DFT results

Task: estimate the r2SCAN meta-GGA result for LiEuO₂ (Pnma).
Answer: EFG Vzz (Li) -0.28 ×10²¹ V/m², EFG asymmetry (Li) 0.09, magnitude of the Li quadrupole coupling constant 0.268 MHz and Li NQR frequency ν_NQR (highest line) 0.134 MHz

Q: What does r2SCAN meta-GGA give for NaCd₂Zn₂P₃ (R-3m)?
A: The EFG Vzz (Na) is -0.195 ×10²¹ V/m², the EFG asymmetry (Na) is 0.00, the magnitude of the Na quadrupole coupling constant is 0.490 MHz, the Na NQR frequency ν_NQR (highest line) is 0.245 MHz, the EFG Vzz (Cd) is -5.41 ×10²¹ V/m² and the EFG asymmetry (Cd) is 0.00.